PBEsol gives Sc at the Σ7 (321)[-111] symmetric tilt grain boundary in bcc Mo (one solute atom per 0.93 nm²) (remark: only its sign in r2SCAN was checked against measurements) a Δ(2γ_int) per solute atom in the Rice-Wang model, solute at its most stable site on either fracture surface (negative = embrittling) of -0.59 eV.
PBEsol gives W substituting for Sc at the coincidence interface of Al3Sc(111) with Ti(0001) (one solute atom per 0.87 nm², matched at 1:4 surface cells, rotated by 0°, Ti strained by -1.6% and -1.6%) (remark: the same calculation in r2SCAN missed its lab check; an idealized interface, with no sites tried inside the Ti; the conductor would break within itself first) a Rice-Wang change in work of separation per solute atom, solute on the Ti fracture surface (negative if embrittling) of 3.83 eV.
RPBE gives the N interstitial at the coincidence-lattice interface between Si-terminated CoSi2(111) and Ti(0001) (solute coverage 1 atom per 0.86 nm², 7:12 coincidence cell, 10.9° rotation, Ti strained -2.2% and -2.2%) (remark: the same calculation in r2SCAN missed its lab check; an idealized interface, with no sites tried inside the Ti; the partner has distorted; the fracture surfaces are metastable; the interface was relaxed in a higher electronic state; the conductor would break within itself first) a change in Griffith work of interfacial separation per solute atom (Rice-Wang, negative if embrittling), solute on the CoSi2 fracture surface of 3.60 eV.
r2SCAN gives interfacial Ir in the Cu(111)/N-TiN(111) coincidence interface (N-terminated TiN) (A = 0.66 nm² per solute, coincidence lattice of 4:3 surface meshes, azimuthal rotation 30°, TiN strained by -2.4% and -2.4%) (remark: this method missed its lab check; an idealized interface, with no sites tried inside the TiN) a change in Griffith work of interfacial separation per solute atom (Rice-Wang, negative if embrittling), solute on the TiN fracture surface of 1.77 eV and a shift in the work of separation per unit interface area due to segregation, for cleavage leaving the solute on TiN of 0.43 J m⁻².
PBEsol predicts that Re at the Cu Σ11 (113) symmetric tilt GB with [1-10] tilt axis (fcc) (0.85 nm² per solute atom) (remark: only its sign in r2SCAN was checked against measurements) has a ΔW_sep per solute atom (Rice-Wang), as-cleaved solute site, negative for embrittlement of 1.51 eV.
PBEsol predicts that Rh at the Cu(111)/Ru(0001) coincidence interface (solute coverage 1 atom per 0.72 nm², 13:12 coincidence cell, 16.1° rotation, Ru strained -2.7% and -2.7%) (remark: the same calculation in r2SCAN missed its lab check; an idealized interface, with no sites tried inside the Ru; the conductor would break within itself first) has a Rice-Wang change in work of separation per solute atom, solute on the Ru fracture surface (negative if embrittling) of 1.11 eV.
PBEsol predicts that interstitial N at the metastable form of the coincidence interface of NiAl(110) with N-terminated wurtzite AlN(000-1) (A = 0.93 nm² per solute, coincidence lattice of 8:11 surface meshes, azimuthal rotation 12.4°, AlN strained by 3.7% and -2.7%) (remark: the same calculation in r2SCAN missed its lab check; an idealized interface, with no sites tried inside the AlN; the clean interface may be only metastable; may depend strongly on the coverage; the conductor would break within itself first; the fracture surfaces are metastable; includes a transfer of charge that parted faces wouldn't have) has a change in Griffith work of interfacial separation per solute atom (Rice-Wang, negative if embrittling), solute on the AlN fracture surface of -0.62 eV.
PBEsol gives Ta substituting for Al at the Σ3 (112)[1-10] symmetric tilt grain boundary in IrAl with the CsCl structure (0.88 nm² per solute atom) (remark: not checked against measurements) a ΔW_sep per solute atom (Rice-Wang), as-cleaved solute site, negative for embrittlement of 0.32 eV.
PBEsol predicts that Mg at the Σ7 (321)[-111] symmetric tilt grain boundary in fcc Rh (one solute atom per 0.81 nm²) (remark: only its sign in r2SCAN was checked against measurements) has a ΔW_sep per solute atom (Rice-Wang), as-cleaved solute site, negative for embrittlement of -0.29 eV.
PBEsol gives Zn at the W(001)/TiN(001) coincidence interface (A = 0.80 nm² per solute, coincidence lattice of 8:9 surface meshes, azimuthal rotation 45°, TiN strained by -0.2% and -0.2%) (remark: the same calculation in r2SCAN missed its lab check; an idealized interface, with no sites tried inside the TiN) a Rice-Wang change in work of separation per solute atom, solute on the W fracture surface (negative if embrittling) of -0.85 eV.
RPBE gives Mn substituting for Al at the coincidence interface of RuAl(110) with Ti(0001) (one solute atom per 1.26 nm², matched at 10:18 surface cells, rotated by 5.3°, Ti strained by -2.2% and -4.2%) (remark: the same calculation in r2SCAN missed its lab check; an idealized interface, with no sites tried inside the Ti; a lower structure may exist; a lower, rearranged form isn't counted; the conductor would break within itself first) a change in Griffith work of interfacial separation per solute atom (Rice-Wang, negative if embrittling), solute on the RuAl fracture surface of -0.08 eV.
RPBE gives Mn_Si at the coincidence interface of B20 CoSi(001) with O-terminated α-quartz SiO2(0001) (A = 1.54 nm² per solute, coincidence lattice of 8:7 surface meshes, azimuthal rotation 0°, SiO2 strained by 2.9% and 1.8%) (remark: the same calculation in r2SCAN missed its lab check; an idealized interface, with no sites tried inside the SiO2; the partner has distorted; the host has moments that may be an artifact; the interface was relaxed in a higher electronic state; the fracture surfaces are metastable; the conductor would break within itself first; the bare oxygen-rich face may have a lower form) a change in Griffith work of interfacial separation per solute atom (Rice-Wang, negative if embrittling), solute on the CoSi fracture surface of -0.07 eV.
PBEsol predicts that interstitial H at the Σ5 (210)[001] symmetric tilt grain boundary in rock-salt TiN (0.80 nm² per solute atom) (remark: not checked against measurements) has a Δ(2γ_int) per solute atom in the Rice-Wang model, solute at its most stable site on either fracture surface (negative = embrittling) of -0.37 eV.
r2SCAN predicts that interfacial Zr at coincident Cu(111)/w-AlN(0001) (Al-terminated) (A = 0.72 nm² per solute, coincidence lattice of 13:9 surface meshes, azimuthal rotation 13.9°, AlN strained by -2.2% and -2.2%) (remark: this method missed its lab check; an idealized interface, with no sites tried inside the AlN; the conductor would break within itself first) has a Rice-Wang change in work of separation per solute atom, solute on the Cu fracture surface (negative if embrittling) of 0.11 eV and a change in work of separation per unit area (solute on the Cu fracture surface) of 0.02 J m⁻².
RPBE predicts that Co substituting for Al at the coincidence interface of NiAl(110) with Si-terminated 3C-SiC(111) (one solute atom per 1.16 nm², matched at 10:14 surface cells, rotated by 10.9°, SiC strained by 1.4% and -0.6%) (remark: the same calculation in r2SCAN missed its lab check; an idealized interface, with no sites tried inside the SiC) has a change in Griffith work of interfacial separation per solute atom (Rice-Wang, negative if embrittling), solute on the NiAl fracture surface of 0.28 eV.
r²SCAN+rVV10 gives C_Si substitution at the coincidence-site-lattice interface between tetragonal MoSi2(110) and a graphene bilayer (solute density one per 0.71 nm², 4:13 coincidence cell, 13.9° rotation, graphene strained by 2.1% and 1.8%) (remark: the same calculation in r2SCAN missed its lab check; an idealized interface, with no sites tried inside the graphene) a change in Griffith work of interfacial separation per solute atom (Rice-Wang, negative if embrittling), solute on the MoSi2 fracture surface of 0.05 eV and a shift in the work of separation per unit interface area due to segregation, for cleavage leaving the solute on MoSi2 of 0.01 J m⁻².